Computed values

Formula & Symmetry & Method & Remark & Average electron effective mass [m0] \\
\hline
SrV$_2$O$_6$ & C2/m & vdW-DF3-opt2 & doubtful: it relaxed to a cell whose proportions differ from the given one's by over 8% & 2.25 \\
NaLuSb2O6 & R3 & GGA-PBEsol & - & 0.46 \\
ScGa$_2$N$_3$ & Imm2 & GGA-PBEsol & - & 0.30 \\
ordered Hg$_{0.6}$Zn$_{0.4}$S & R3m & r²SCAN & - & 0.07 \\